Computed values

corundum (Al$_{2}$O$_{3}$), magnesium–hydrogen defect pair (Mg$_{Al}$–H$_{i}$), charge +2, spin 1, about C1 symmetry, nucleus: Al with 6 O at 1.83 to 2.01 Å, 1.99 Å from the atom with the most spin by DD-PBE0 on HSE06 geometries (remark: the isotropic part lacks core polarization) -> a$_{iso}$(²⁷Al) -13.0 MHz, ²⁷Al dipolar hyperfine coupling b (A$_{∥}$ = a$_{iso}$ + 2b) -0.52 MHz
2H-AlN, chlorine substitutional on nitrogen (Cl$_{N}$), charge +1, spin 1/2, about Cs symmetry, nucleus: Al with 3 N at 1.85 to 1.87 Å, 1 Cl at 2.46 Å and 2 Al at 2.59 to 2.60 Å, with the most spin by HSE06 (remark: the isotropic part lacks core polarization) -> a$_{iso}$(²⁷Al) 282 MHz, ²⁷Al dipolar hyperfine coupling b (A$_{∥}$ = a$_{iso}$ + 2b) 35.0 MHz